Ba3MnBi2O9 [P-3m1] was studied in TM, where its enthalpy of formation equals -2.12 eV per atom.
Within DFT-HSE06, Ta3MoO8 [I4/mmm] is found to have an enthalpy of formation of -2.31 eV per atom.
Within DFT-PBEsol, Ca6Cr2O [No. 225] (remark: not the ground state) is found to have an enthalpy of formation of -0.22 eV per atom.
Ba2H3Br [No. 164] was studied in DFT-PBEsol, where its enthalpy of formation equals -1.06 eV per atom.
BaIn4As2 [No. 12] was studied in DFT-r2SCAN, where its enthalpy of formation equals -0.38 eV per atom.
NbMo2CrN4 [P3m1] (P3m1 order with 4% unlike pairs) was studied in SevenNet-0 (machine-learned potential), where its enthalpy of formation equals -0.54 eV per atom.
Y4Ni3Pt [No. 123] was studied in DFT-PBEsol, where its enthalpy of formation equals -0.55 eV per atom.
Within MACE-MPA-0 (machine-learned potential), Ru3Ge [No. 225] is found to have an enthalpy of formation of 0.19 eV per atom.
ordered GeS0.6Te0.4 [No. 71] was studied in DFT-r2SCAN, where its enthalpy of formation equals -0.04 eV per atom.
Within optB88-vdW, Mn3FePt4 [No. 123] (remark: not the ground state; doubtful: it includes the strain energy of another functional's geometry) is found to have an enthalpy of formation of -0.29 eV per atom.
Within HSE06+D3(BJ), gold triiodide (AuI3) [No. 14] (remark: doubtful: it includes the strain energy of another functional's geometry) is found to have an enthalpy of formation of -0.31 eV per atom.
Within DFT-r2SCAN, Ta3TiW2C3 [P3m1] is found to have an enthalpy of formation of -0.54 eV per atom.